Calculated properties

According to DFT (PBEsol), tetragonal Sr2HfNiO6 in P4/mmm, tetragonal ((110) in-plane biaxial strain of -1.5%) (remark: doubtful: the average over energy may be far from the value at the Fermi level itself, and can even change the other way) has an electronic density of states near the Fermi level (within about 0.2 eV) of 0.818 states/eV per atom. According to OFR2, FeRuSr<sub>2</sub>Se<sub>6</sub> in C2/m (remark: not the ground state; doubtful: it includes the strain energy of another functional's geometry) has a ΔH<sub>f</sub> of -0.81 eV atom⁻¹.